Calculated properties

LaHCl2 (R3m) by HSE06+D3 → volume 23 Å³/atom